Computed values

Compound; Symmetry; Theory; Result
rhombohedral CaAu4ZnAl2; R-3m; r²SCAN; "plasma energy ħω_p 6.23 eV; square root of the mean-square Fermi velocity 9.55 ×10⁵ m/s; ρλ 12.6 ×10⁻¹⁶ Ω m²; ω_p,min 4.24 eV; highest plasma frequency ω_p in any direction 7.02 eV; product of resistivity and electron mean free path along the most favourable axis 10.4 ×10⁻¹⁶ Ω m²"
ScFeCo2C; P4/mmm; r²SCAN; "plasma energy ħω_p 1.48 eV; square root of the mean-square Fermi velocity 1.73 ×10⁵ m/s; ρλ 44.4 ×10⁻¹⁶ Ω m²; ω_p,min 1.00 eV; highest plasma frequency ω_p in any direction 1.67 eV; product of resistivity and electron mean free path along the most favourable axis 36.7 ×10⁻¹⁶ Ω m²"
CaLaZn4; F-43m; r²SCAN; "plasma energy ħω_p 4.27 eV; square root of the mean-square Fermi velocity 5.73 ×10⁵ m/s; ρλ 15.8 ×10⁻¹⁶ Ω m²"
tetragonal AgIn4; I4/m; r²SCAN; "plasma energy ħω_p 8.79 eV; square root of the mean-square Fermi velocity 13.0 ×10⁵ m/s; ρλ 8.62 ×10⁻¹⁶ Ω m²; ω_p,min 8.56 eV; highest plasma frequency ω_p in any direction 9.23 eV; product of resistivity and electron mean free path along the most favourable axis 7.90 ×10⁻¹⁶ Ω m²"
trigonal Zr3TiZn8; P3m1; r²SCAN; "plasma energy ħω_p 3.18 eV; square root of the mean-square Fermi velocity 3.58 ×10⁵ m/s; ρλ 19.0 ×10⁻¹⁶ Ω m²; ω_p,min 3.15 eV; highest plasma frequency ω_p in any direction 3.23 eV; product of resistivity and electron mean free path along the most favourable axis 17.0 ×10⁻¹⁶ Ω m²"
rhombohedral Sr2Ag6Ga3; R-3c; r²SCAN; "plasma energy ħω_p 2.91 eV; square root of the mean-square Fermi velocity 5.03 ×10⁵ m/s; ρλ 31.6 ×10⁻¹⁶ Ω m²; ω_p,min 2.64 eV; highest plasma frequency ω_p in any direction 3.03 eV; product of resistivity and electron mean free path along the most favourable axis 30.2 ×10⁻¹⁶ Ω m²"
orthorhombic Ca3NiSn4; Pmmn; r²SCAN; "plasma energy ħω_p 2.90 eV; square root of the mean-square Fermi velocity 4.05 ×10⁵ m/s; ρλ 26.1 ×10⁻¹⁶ Ω m²; ω_p,min 2.59 eV; highest plasma frequency ω_p in any direction 3.27 eV; product of resistivity and electron mean free path along the most favourable axis 23.3 ×10⁻¹⁶ Ω m²"
tetragonal V2NiAl; P4/mmm; r²SCAN; "plasma energy ħω_p 3.98 eV; square root of the mean-square Fermi velocity 2.78 ×10⁵ m/s; ρλ 9.68 ×10⁻¹⁶ Ω m²; ω_p,min 3.82 eV; highest plasma frequency ω_p in any direction 4.06 eV; product of resistivity and electron mean free path along the most favourable axis 8.67 ×10⁻¹⁶ Ω m²"
cubic YRh2In; Fm-3m; r²SCAN; "plasma energy ħω_p 3.00 eV; square root of the mean-square Fermi velocity 5.09 ×10⁵ m/s; ρλ 32.8 ×10⁻¹⁶ Ω m²"
tetragonal MnFe4B2P; I4/mcm; r²SCAN; "plasma energy ħω_p 3.56 eV; square root of the mean-square Fermi velocity 2.84 ×10⁵ m/s; ρλ 12.5 ×10⁻¹⁶ Ω m²; ω_p,min 3.37 eV; highest plasma frequency ω_p in any direction 3.65 eV; product of resistivity and electron mean free path along the most favourable axis 12.2 ×10⁻¹⁶ Ω m²"
BaZn2GaGe; I4mm; r²SCAN; "plasma energy ħω_p 4.53 eV; square root of the mean-square Fermi velocity 7.10 ×10⁵ m/s; ρλ 18.1 ×10⁻¹⁶ Ω m²; ω_p,min 3.77 eV; highest plasma frequency ω_p in any direction 4.86 eV; product of resistivity and electron mean free path along the most favourable axis 16.7 ×10⁻¹⁶ Ω m²"
tetragonal Ta2NbRu3; P4/mmm; r²SCAN; "plasma energy ħω_p 4.18 eV; square root of the mean-square Fermi velocity 4.28 ×10⁵ m/s; ρλ 13.4 ×10⁻¹⁶ Ω m²; ω_p,min 3.46 eV; highest plasma frequency ω_p in any direction 4.49 eV; product of resistivity and electron mean free path along the most favourable axis 12.6 ×10⁻¹⁶ Ω m²"
tetragonal RuPd12Pt3; P4/mmm; r²SCAN; "plasma energy ħω_p 5.15 eV; square root of the mean-square Fermi velocity 3.48 ×10⁵ m/s; ρλ 8.49 ×10⁻¹⁶ Ω m²; ω_p,min 4.68 eV; highest plasma frequency ω_p in any direction 5.38 eV; product of resistivity and electron mean free path along the most favourable axis 7.83 ×10⁻¹⁶ Ω m²"
PdAu15; P-6m2; r²SCAN; "plasma energy ħω_p 7.71 eV; square root of the mean-square Fermi velocity 12.0 ×10⁵ m/s; ρλ 10.2 ×10⁻¹⁶ Ω m²; ω_p,min 7.68 eV; highest plasma frequency ω_p in any direction 7.73 eV; product of resistivity and electron mean free path along the most favourable axis 10.2 ×10⁻¹⁶ Ω m²"
hexagonal MgTa3S6; P6322; r²SCAN; "plasma energy ħω_p 2.53 eV; square root of the mean-square Fermi velocity 3.92 ×10⁵ m/s; ρλ 30.4 ×10⁻¹⁶ Ω m²; ω_p,min 1.48 eV; highest plasma frequency ω_p in any direction 2.92 eV; product of resistivity and electron mean free path along the most favourable axis 23.3 ×10⁻¹⁶ Ω m²"
hexagonal Y6RhSn2; P-62m; r²SCAN; "plasma energy ħω_p 2.27 eV; square root of the mean-square Fermi velocity 2.76 ×10⁵ m/s; ρλ 31.1 ×10⁻¹⁶ Ω m²; ω_p,min 1.34 eV; highest plasma frequency ω_p in any direction 3.44 eV; product of resistivity and electron mean free path along the most favourable axis 14.9 ×10⁻¹⁶ Ω m²"
tetragonal NbV2Rh; P42/mmc; r²SCAN; "plasma energy ħω_p 3.61 eV; square root of the mean-square Fermi velocity 3.55 ×10⁵ m/s; ρλ 14.3 ×10⁻¹⁶ Ω m²; ω_p,min 3.54 eV; highest plasma frequency ω_p in any direction 3.73 eV; product of resistivity and electron mean free path along the most favourable axis 13.5 ×10⁻¹⁶ Ω m²"
Ca8MgZn2; C2/m; r²SCAN; "plasma energy ħω_p 2.54 eV; square root of the mean-square Fermi velocity 3.41 ×10⁵ m/s; ρλ 28.8 ×10⁻¹⁶ Ω m²; ω_p,min 2.25 eV; highest plasma frequency ω_p in any direction 2.88 eV; product of resistivity and electron mean free path along the most favourable axis 24.9 ×10⁻¹⁶ Ω m²"
cubic Ca2AgSn; Fm-3m; r²SCAN; "plasma energy ħω_p 4.11 eV; square root of the mean-square Fermi velocity 5.67 ×10⁵ m/s; ρλ 18.7 ×10⁻¹⁶ Ω m²"
tetragonal NbV4Ru5; P4/mmm; r²SCAN; "plasma energy ħω_p 3.92 eV; square root of the mean-square Fermi velocity 3.12 ×10⁵ m/s; ρλ 11.7 ×10⁻¹⁶ Ω m²; ω_p,min 1.65 eV; highest plasma frequency ω_p in any direction 4.66 eV; product of resistivity and electron mean free path along the most favourable axis 8.42 ×10⁻¹⁶ Ω m²"
tetragonal TaAuZn2; P4mm; r²SCAN; "plasma energy ħω_p 5.62 eV; square root of the mean-square Fermi velocity 8.30 ×10⁵ m/s; ρλ 13.2 ×10⁻¹⁶ Ω m²; ω_p,min 4.60 eV; highest plasma frequency ω_p in any direction 6.07 eV; product of resistivity and electron mean free path along the most favourable axis 11.1 ×10⁻¹⁶ Ω m²"
BaPdSn2; R-3m; r²SCAN; "plasma energy ħω_p 3.99 eV; square root of the mean-square Fermi velocity 7.04 ×10⁵ m/s; ρλ 22.7 ×10⁻¹⁶ Ω m²; ω_p,min 2.80 eV; highest plasma frequency ω_p in any direction 4.46 eV; product of resistivity and electron mean free path along the most favourable axis 18.5 ×10⁻¹⁶ Ω m²"
B2 GdCd; -; r²SCAN; "plasma energy ħω_p 4.11 eV; square root of the mean-square Fermi velocity 5.56 ×10⁵ m/s; ρλ 17.5 ×10⁻¹⁶ Ω m²; degree of transport spin polarisation -47 %"
Na3InU3Se8; R-3m; r2SCAN+rVV10; "plasma energy ħω_p 1.73 eV; square root of the mean-square Fermi velocity 3.40 ×10⁵ m/s; ρλ 57.8 ×10⁻¹⁶ Ω m²; ω_p,min 0.34 eV; highest plasma frequency ω_p in any direction 2.11 eV; product of resistivity and electron mean free path along the most favourable axis 39.1 ×10⁻¹⁶ Ω m²"
LaSc2Zn; P4/mmm; r²SCAN; "plasma energy ħω_p 3.76 eV; square root of the mean-square Fermi velocity 4.43 ×10⁵ m/s; ρλ 16.3 ×10⁻¹⁶ Ω m²; ω_p,min 0.74 eV; highest plasma frequency ω_p in any direction 4.58 eV; product of resistivity and electron mean free path along the most favourable axis 11.1 ×10⁻¹⁶ Ω m²"
trigonal Sc9In3O2; P-3m1; r²SCAN; "plasma energy ħω_p 2.06 eV; square root of the mean-square Fermi velocity 2.36 ×10⁵ m/s; ρλ 29.1 ×10⁻¹⁶ Ω m²; ω_p,min 1.79 eV; highest plasma frequency ω_p in any direction 2.18 eV; product of resistivity and electron mean free path along the most favourable axis 24.8 ×10⁻¹⁶ Ω m²"
Ta3Fe2Ru; P4/mmm; r²SCAN; "plasma energy ħω_p 4.24 eV; square root of the mean-square Fermi velocity 4.24 ×10⁵ m/s; ρλ 12.6 ×10⁻¹⁶ Ω m²; ω_p,min 3.07 eV; highest plasma frequency ω_p in any direction 4.72 eV; product of resistivity and electron mean free path along the most favourable axis 10.1 ×10⁻¹⁶ Ω m²"
orthorhombic BaPd; Pnma; r²SCAN; "plasma energy ħω_p 1.16 eV; square root of the mean-square Fermi velocity 3.12 ×10⁵ m/s; ρλ 125 ×10⁻¹⁶ Ω m²; ω_p,min 1.08 eV; highest plasma frequency ω_p in any direction 1.29 eV; product of resistivity and electron mean free path along the most favourable axis 91.5 ×10⁻¹⁶ Ω m²"
orthorhombic LaY2Co; Cmcm; r²SCAN; "plasma energy ħω_p 2.08 eV; square root of the mean-square Fermi velocity 2.10 ×10⁵ m/s; ρλ 26.0 ×10⁻¹⁶ Ω m²; ω_p,min 1.75 eV; highest plasma frequency ω_p in any direction 2.33 eV; product of resistivity and electron mean free path along the most favourable axis 21.4 ×10⁻¹⁶ Ω m²"
tetragonal CrRh4CuIn2; P4/mmm; r²SCAN; "plasma energy ħω_p 2.72 eV; square root of the mean-square Fermi velocity 2.90 ×10⁵ m/s; ρλ 21.7 ×10⁻¹⁶ Ω m²; ω_p,min 2.71 eV; highest plasma frequency ω_p in any direction 2.73 eV; product of resistivity and electron mean free path along the most favourable axis 19.9 ×10⁻¹⁶ Ω m²"
monoclinic La8C8Cl5; P21/c; r²SCAN; "plasma energy ħω_p 2.48 eV; square root of the mean-square Fermi velocity 4.28 ×10⁵ m/s; ρλ 38.4 ×10⁻¹⁶ Ω m²; highest plasma frequency ω_p in any direction 3.87 eV; product of resistivity and electron mean free path along the most favourable axis 17.4 ×10⁻¹⁶ Ω m²"
NaEuB12; Fm-3m; r²SCAN; "plasma energy ħω_p 1.14 eV; square root of the mean-square Fermi velocity 2.11 ×10⁵ m/s; ρλ 109 ×10⁻¹⁶ Ω m²"